DFT results

Q: What does GGA-PBEsol give for Li substituting for Zn in IGZO (ZnInGaO4) (space group No. 160) (ordered model, charge -1)?
A: The distance from Li to O (the nearest O) is 1.98 Å, the stretching force constant between Li and O (the nearest O) is 1.3 eV/Å², the distance from Li to O (the 2nd to 4th nearest O) is 2.02 Å, the stretching force constant between Li and O (the 2nd to 4th nearest O) is 0.9 eV/Å², the distance from Li to O (the 5th nearest O) is 2.56 Å and the stretching force constant between Li and O (the 5th nearest O) is -0.8 eV/Å².

Task: estimate the r²SCAN result for an interstitial Li atom in bixbyite indium sesquioxide (charge +1).
Answer: distance from Li to O (the 5th to 6th nearest O) 2.66 Å, stretching force constant between Li and O (the 5th to 6th nearest O) -0.8 eV/Å², distance from Li to In (the 2nd to 5th nearest In) 2.67 Å and stretching force constant between Li and In (the 2nd to 5th nearest In) 2.6 eV/Å²